First-principles data

crystal; symmetry; case; method; remark; result; observed
hcp Au; P6_3/mmc; -; optB88-vdW; -; "average vF 12.98 10⁵ m/s; arithmetic mean of the Voigt and Reuss shear moduli 36.09 GPa; polycrystalline Young's modulus (Hill) 101.0 GPa"; "Au (Fm-3m): Young's modulus = 78 GPa (293 K); Au (fcc, Fm-3m): shear modulus = 27 GPa"
MoSSe; P3m1; in the unit cell of HfSSe; optB88-vdW; -; average vF 1.583 10⁵ m/s; -
TiMoN2; P-3m1; in the unit cell of ZrMoN2; DFT (LDA); -; average vF 3.429 10⁵ m/s; -
CuW3; Fm-3m; -; PW91; doubtful; average vF 2.474 10⁵ m/s; -
YPb3; Pm-3m; -; DFT (r2SCAN); -; "average vF 6.389 10⁵ m/s; arithmetic mean of the Voigt and Reuss shear moduli 9.97 GPa; polycrystalline Young's modulus (Hill) 28.20 GPa; elastic tensor component C11 59.25 GPa; elastic tensor component C12 52.30 GPa; elastic tensor component C44 19.49 GPa"; -
InGaNSb; P3m1; -; PBE+D3(BJ); doubtful; average vF 3.913 10⁵ m/s; -
Ti2SeS; Pmm2; -; DFT (LDA); -; average vF 2.232 10⁵ m/s; -
AlB2-type HoB2; -; -1% (0001) biaxial strain; DFT (r2SCAN); -; "average vF 5.776 10⁵ m/s; largest atomic spin magnetic moment 3.963 μB; strain energy Es 3.115 meV/atom; ⟨σ∥⟩ (tension positive) -4.138 GPa"; -
AlCu; P4/nmm; -; DFT-PBE; doubtful; average vF 9.132 10⁵ m/s; -
NiAl2; P-3m1; under uniaxial strain of -2.4% in the [0001] direction, other dimensions fixed; DFT-PBEsol; doubtful; average vF 6.014 10⁵ m/s; -
EuH2; Fm-3m; -; DFT-PBEsol; -; "average vF 1.125 10⁵ m/s; largest atomic spin magnetic moment 6.491 μB"; -
CdCoO2; R-3m; -; DFT-PBEsol; -; "average vF 1.033 10⁵ m/s; spin polarization near the Fermi level -98.10 %; largest atomic spin magnetic moment 2.530 μB"; -
AuCu3-type ScIn3; Pm-3m; -; DFT-PBE; doubtful; average vF 6.083 10⁵ m/s; -
HfTiN2; P-6m2; -; DFT-PBEsol; doubtful; average vF 4.031 10⁵ m/s; -
VSe2; P-3m1; -; r2SCAN+rVV10; doubtful; average vF 2.550 10⁵ m/s; -
HfZrN2; P-6m2; under uniaxial strain of +2.4% in the [0001] direction; DFT-PBE; doubtful; average vF 5.520 10⁵ m/s; -